* otherwise H-terminated Si(001)-(2×1) with rebonded SB steps, reaction Si2H6(g) → Si2H5* + H* (dissociative adsorption) at two neighbouring rebonded atoms at a step's foot (bare Ge and bare Ge), cell cross-section 4.73 nm² parallel to the surface: transition-state theory on rev-vdW-DF2//r2SCAN+rVV10 (remark: r2SCAN+rVV10 missed its lab check on barriers) log10 k (s⁻¹) for barrier crossing from the adsorbed state, 1000 °C 11.3
* clean Si(001)-2×1, reaction SiH2Br2(g) → SiH2Br* + Br* (dissociative adsorption; the two halves go to the two atoms of one dimer) at whichever two nearby dimer atoms give the lowest path (bare Si and bare Si), 2.36 nm² cell: transition-state theory on r2SCAN+rVV10 (remark: this method missed its lab check on barriers) log10 k (s⁻¹) for barrier crossing from the adsorbed state, 800 °C 11.9, log10 k (s⁻¹) for barrier crossing from the adsorbed state, 1000 °C 11.9
* hydroxylated (0001) surface of hexagonal La$_{2}$O$_{3}$ with 10.0 OH groups per nm², reaction O-H* + AlCl3 → O-AlCl2* + HCl (first ligand exchange), cell cross-section 1.20 nm² parallel to the surface: transition-state theory on RPBE//r2SCAN+rVV10 (remark: r2SCAN+rVV10 missed its lab check on barriers; the products lie above the transition state; the saddle may be that of another motion) log k (base 10, s⁻¹) relative to an intermediate as the starting state, T = 100 °C -1.1, log k (base 10, s⁻¹) relative to an intermediate as the starting state, T = 200 °C 2.1, log k (base 10, s⁻¹) relative to an intermediate as the starting state, T = 300 °C 4.1, log k (base 10, s⁻¹) relative to an intermediate as the starting state, T = 400 °C 5.6
* Ge(111), with one H on each top Ge atom, etch step (*Ge)3GeH + HF(g) + HF(g) → (*Ge)3GeF + HF(g) + H2(g) (HF replacing H, with a second HF as the proton's relay), 1.25 nm² cell: transition-state theory on rev-vdW-DF2//r2SCAN+rVV10 (remark: r2SCAN+rVV10 missed its lab check on barriers) log₁₀ of the surface reaction rate constant k (s⁻¹) from the adsorbed state at 25 °C -3.7, log₁₀ of the surface reaction rate constant k (s⁻¹) from the adsorbed state at 250 °C 2.9, log₁₀ of the surface reaction rate constant k (s⁻¹) from the adsorbed state at 600 °C 6.3